DFT results

r2SCAN+SOC gives niobium substituting for hafnium (Nb_{Hf}) in Hf2InN (P6_3/mmc) (substitution level 1/16) (remark: doubtful: it includes the strain energy of another functional's geometry) a substitutional energy of 0.84 eV.